Calculated properties

H_O substitution in amorphous HfO2 and amorphous SiO2 stacked between TiN(001) electrodes with 1.7 more O atoms per nm², z = 2.1 Å from the electrode's outer plane, interface 2 (with amorphous SiO2), 1 Si + 1 Ti coordination, 8.6×10¹³ cm⁻² by PBEsol (remark: one site in one model) → number of Bader electrons that the electrode gains from the defect 0.49, Bader charge of the H atom -0.68 e